Task: estimate the DFT (PBEsol) result for the Ruddlesden-Popper phase Sr5Ti4O13 (stress-free, space group Ccc2, the ideal Ruddlesden-Popper cell's axes a ≤ b, single domain at 0 K and fixed strain) (remark: the same calculation in r2SCAN+rVV10 missed its lab check; a very soft mode makes the permittivity uncertain along one axis; functionals disagree over twofold along one direction; functionals disagree on whether it's polar; the soft mode is very sensitive to the pseudopotentials; the cell is polar, so this may be a frozen ferroelectric's response).
Answer: mean static dielectric constant ε_0 940, static relative permittivity along the a axis 1390, static dielectric constant along b 1390 and static dielectric constant along c 51.2

Task: estimate the HSE06 on r2SCAN geometries result for a Zn atom (neighbours O at 1.98, 2.01, 2.08 and 2.14 Å; nearest metal Ga at 2.91 Å; 2.14 Å from the defect) at an O vacancy (charge +1; the missing O was bonded to 2 Ga and 1 Zn; nearest metals Ga at 1.8 Å, Zn at 2.1 Å, Ga at 2.6 Å, Zn at 3.2 Å and Ga at 3.5 Å) in amorphous Ga-Zn oxide (Ga:Zn = 1:1) (remark: a learned potential made the glass; this form is never the stable one in HSE06).
Answer: integrated s spin density within the atom's PAW sphere 0.013 electrons, p-orbital spin population in the atom's PAW sphere 0.015 electrons and on-site d spin population (PAW sphere) 0.008 electrons

Task: estimate the r2SCAN+rVV10 result for a top Mg atom (originally bonded to 5 Cl) carrying 2 HCOO (the surface has 2 Cl fewer) on MgCl2 (10-14) surface (1.56 nm² cell).
Answer: Bader charge on Mg 1.75 e, Σq_Bader over the ligands -1.82 e, outward shift of the Mg atom 0.07 angstrom, shortest bond length between the Mg atom and the surface 2.35 angstrom and remaining surface coordination of the Mg atom, ligands excluded 3

Task: estimate the PBEsol on r2SCAN+rVV10 geometries result for a substrate-free Hf0.5Zr0.5O2 film with a thickness of 6 cation layers, cut parallel to the (001) plane of the polar Pca21 crystal (polar axis c, Hf and Zr in alternate planes, with 1 × (OH⁻ added on the positive face and H⁺ added on the negative face) per 26 Å² cell) (remark: not checked against measurements).
Answer: γ_surf (mean of both faces, relative to the crystal and free H2O at 0 K) 1.2 J/m2, relative energy ΔE taking the bulk m-phase (P21/c) and isolated H2O at 0 K as zero 384.2 meV per cation and E(parent bulk) − E(monoclinic P21/c bulk) 55.8 meV per cation

Task: estimate the B3LYP-D4/C-PCM result for the aqueous cleavage of the Si-N bond of Si(SiH3)(NH2)2-NHSiH3 (a cluster model of silicon-rich nitride) by HF (3 further explicit waters, etchant at 1 mol/L, associative path) (remark: this method missed its lab check; probably overstates the barrier, as another protonated group would leave first; ωB97M-V's Si-N barriers are far below those from measured etch rates).
Answer: Gibbs free energy at 25 °C of the upper point relative to the lower point (points taken from the ωB97M-V barrier) 72.4 kJ/mol

Q: What does PBEsol ΔSCF on HSE06 geometries give for a Si atom (bonded to 4 O at 1.58 to 1.62 Å; 3.8 Å from the defect's centre; 3.3 Å into the amorphous SiO2 from the interface) at interstitial C (charge +2; 3.9 Å into the amorphous SiO2 from the interface) in a stack of SiO2 on (11-20)-oriented SiC (4H polytype) (remark: atoms' shifts narrowly missed their lab check; one small model of the interface; includes a wider rearrangement of the stack; not converged with the cell's size; the frozen core made Si's shifts 12% too large in test molecules)?
A: The Si 2p core-level shift relative to the same atom in the defect-free structure is 0.16 eV, the initial-state contribution to the Si 2p core-level shift relative to the same atom without the defect is 0.16 eV and the final-state term of ΔE_B(Si 2p) relative to the same atom in the defect-free model is 0.00 eV.

Task: estimate the LAK on r2SCAN geometries result for a Zn atom (bonded to 4 O at 1.96 to 2.09 Å) in a-In-Zn-O (cation ratio In:Zn = 1:5) (defect-free, quenched sample 2) (remark: such values missed their lab check; a learned potential made the glass).
Answer: ⁶⁷Zn NMR quadrupolar coupling parameter C_Q 19.7 MHz

Q: What does r2SCAN+rVV10 give for zinc-blende Al0.75Sc0.25N doped with 6.25% Zn on the cation sublattice and compensated by 2.08% vacancies on the N sublattice (stress-free, one quasi-random Al33Sc12Zn3N47 cell)?
A: The effective number of nearest neighbors of Al is 4.0, the average bond length l_av of Al is 1.906 angstrom, the effective number of nearest neighbors of Sc is 3.8, the average bond length l_av of Sc is 2.057 angstrom, the effective number of nearest neighbors of Zn is 3.3 and the average bond length l_av of Zn is 1.974 angstrom.

Task: estimate the r2SCAN meta-GGA result for Cu substituting for Al at the coincidence interface of Al-terminated θ-CuAl2(001) with Ti(0001) (one antisite atom per 1.08 nm², matched at 3:15 surface cells, rotated by 15°, Ti strained by 0.1% and -3.6%) (remark: not checked against measurements; an idealized interface, with no sites tried inside the Ti; the partner has distorted; may not be fully relaxed; the host has moments that may be an artifact; the interface was relaxed in a higher electronic state).
Answer: E_seg at the most stable segregation site, relative to a substitutional site in bulk CuAl2 (negative if bound) -0.43 eV

Q: What does transition-state theory on ωB97M-V//r2SCAN+rVV10 with a CCSD(T) cluster correction give for the etch step (*O)3Si(OH) + H2O(g) → (*O)2Si(OH)2 + *OH (H2O breaking the Si-O back bond) on amorphous SiO2 surface with an OH density of 4.1 nm⁻² (at a site where one Si atom starts bonded to O at 1.60, O at 1.63, O at 1.64, O at 1.64 Å, 1.45 nm² cell) (remark: r2SCAN+rVV10 missed its lab check on barriers; a higher saddle may lie on the way; one patch of a glass that a learned potential made; one site of one small amorphous model; the surface is metastable, as it has a lower form)?
A: The lg(r/s⁻¹) per free surface site at 25 °C, starting from the gas at a pressure of 1 Torr is -17.9, the lg(r/s⁻¹) per free surface site at 250 °C, starting from the gas at a pressure of 1 Torr is -9.5, the lg(r/s⁻¹) per free surface site at 600 °C, starting from the gas at a pressure of 1 Torr is -5.0, the log10(k/s⁻¹) from the adsorbed state at 25 °C is -15.4, the log10(k/s⁻¹) from the adsorbed state at 250 °C is -3.5 and the log10(k/s⁻¹) from the adsorbed state at 600 °C is 2.8.

Task: estimate the B2GP-PLYP-D3(BJ)//ωB97X-D3(BJ) result for the gas-phase dissociative electron attachment e⁻ + HfMeF2 → HfF2 + CH3⁻ (remark: not checked against measurements; the spin-orbit correction may lower a closed shell slightly too much).
Answer: thermodynamic threshold energy at 0 K 3.03 eV

Q: What does harmonic transition-state theory on r2SCAN+rVV10//rev-vdW-DF2 give for I transfer from adsorbed Al(N(CH3)2)2I to the Al-terminated θ-CuAl2(001) surface (leaving adsorbed Al(N(CH3)2)2) (remark: the same calculation in rev-vdW-DF2 missed its lab check on barriers)?
A: The log₁₀ of the forward rate constant k_f (s⁻¹) at 200 °C is 3.8, the log₁₀ of the forward rate constant k_f (s⁻¹) at 300 °C is 5.3, the log₁₀ of the forward rate constant k_f (s⁻¹) at 400 °C is 6.4, the lg(k_rev/s⁻¹) at 300 °C, site-normalised, unit coverages is 8.2 and the log10 γ at 300 °C, γ = reaction probability per gas-surface collision is 0.0.

Q: What does r2SCAN-D4//ωB97X-D3(BJ) give for an intermediate of the gas-phase ligand exchange Rh(MeCp)(chd) + AlH3 → RhH(chd) + AlH2(MeCp) (singlet, with both the old and the new bonds; chd: 1,3-cyclohexadiene) (remark: not checked against measurements)?
A: The ΔH(298 K) relative to separated reactants is -91.5 kJ/mol.

Q: What does r2SCAN+rVV10 give for antipolar Pbca-Hf0.5Zr0.5O2 with 3.12% of the host cations replaced by magnesium and 1.56% of the oxygen sites left vacant to compensate (clamped to the polar phase's (111) plane at 0% biaxial strain, in its own lowest orientation, one quasi-random Zr16Hf15MgO63 cell)?
A: The average Bader charge per Mg atom is 1.77 e, the average Bader charge per Hf atom is 2.73 e, the average Bader charge per Zr atom is 2.69 e and the average Bader charge per O atom is -1.36 e.

Q: What does PBEsol on r2SCAN geometries give for Sb substituting for Cu at an intrinsic stacking fault (ISF) on (111) in Cu (Fm-3m) (remark: not checked against measurements)?
A: The segregation energy at the site closest to the fault plane (negative = bound) is -0.144 eV.

Q: What does r2SCAN+rVV10 give for In_3 cluster on the clean m-HfO2(-111) surface (lowest form found, unreacted with the surface) (remark: this method missed its lab check)?
A: The energy gain per atom on clustering of isolated adatoms (positive if clustering is favourable) is 0.41 eV, the dissociation energy for loss of one atom as an isolated adatom is 0.78 eV and the cohesive energy per atom of the adsorbed cluster, including its bonding to the surface, vs. free atoms (positive = bound) is 1.95 eV.